Computed values

Calculations on Pb$_2$V$_2$O$_5$(SeO$_3$)$_2$ (P$\bar{1}$, No. 2) (r2SCAN-optimized structure) with HLE17 yield a calculated bandgap energy of 2.44 eV. Experiment gives Pb2V2O5(SeO3)2 (triclinic) a band gap of 2.39 eV.
Calculations on T′-neodymium cuprate (I4/mmm, No. 139) with PBE+D3 (remark: 4f levels left out) yield a calculated bandgap energy of 0.00 eV.